With PBEsol ΔSCF on r2SCAN+rVV10 geometries, we obtain for a surface Ga atom (bonded to 3 O, and to Cl of the adsorbate; 0.2 Å below the adsorbate-free surface's top heavy atom) beside reacted HCl (split into Cl (on Ga) and H (on O)) on adsorbate-free β-Ga₂O₃(010) (adsorbed at a surface density of 0.73 × 10¹⁴ per cm²) (remark: its lab check passed, but had no case like this; the surface is metastable, as it has a lower form; other products may be lower) a Ga 2p3/2 core-level shift with respect to the substrate line of 0.04 eV.
Calculations on a Ga atom (in a molecule with no bond to the surface; bonded to C) of intact adsorbed GaMe on (101) face of alpha-cristobalite SiO₂ carrying 4.9 hydroxyls per square nanometre as single silanols (adsorbed at a surface density of 0.61 × 10¹⁴ per cm²) with PBEsol ΔSCF on r2SCAN+rVV10 geometries (remark: not checked against measurements; at best metastable, as a reacted form is lower) yield a core-level Ga 2p3/2 binding-energy shift (relative to Ga bonded to C in gaseous GaMe) of -1.67 eV.
Calculations on a Ga atom (in C2H6Ga; bonded to 2 C, and to Br of the surface) of reacted GaMe3 (split into C2H6BrGa (with Br from the slab, with no bond to the surface) and CH3 (on Si)) on Br/Si(100)-(2×1) (1 ML, one Br per dimer atom) (adsorbed at a surface density of 0.85 × 10¹⁴ per cm²) with PBEsol ΔSCF on r2SCAN+rVV10 geometries (remark: not checked against measurements; other products may be lower) yield a Ga 2p3/2 BE shift vs. Ga with 3 C neighbors in gaseous Me3Ga of -0.25 eV.